| compound | case | theory | remark | result |
|---|---|---|---|---|
| bare m-HfO2(-111) surface | one impact of a neutral 25 eV C atom, perpendicular incidence, aimed 0.1 Å off the highest Hf atom, path 1.69 Å from O (at the top) and 0.10 Å from Hf (0.9 Å below the top), substrate at 0 K, at maximum force on the projectile | r2SCAN+rVV10 on r2SCAN geometries | not checked against measurements; one trajectory, not a mean | E_pot − E_pot(slab at rest, projectile at ∞) 22.03 eV |
| gallium phosphide | rhodium substitutional on gallium, total magnetization (μB): 2 for q = 0, 3 for q = -1, metastable minimum for q = 0 | DD-r2SCAN + one-dimensional multiphonon theory with HSE06 coupling | from an extrapolated curve; other routes probably dominate; such values missed their lab check badly, and real capture can be far faster | direct multiphonon hole capture cross-section at 300 K, charge state -1 1.5e-23 cm² |
| the gas-phase dissociation Pd(NH2)(hfac) → Pd(hfac) + NH2 | hfac: hexafluoroacetylacetonato | ωB97M-V//ωB97X-D3(BJ) | not checked against measurements | BDE(0 K) 1.94 eV |
| Sn substituting for Ti at the (011) twin boundary in C54 TiSi2 | one solute atom per 1.13 nm², with a the shortest axis and c the longest | DFT-r2SCAN | not checked against measurements | energy change on moving the solute from a substitutional site in bulk TiSi2 to the most stable segregation site -0.84 eV |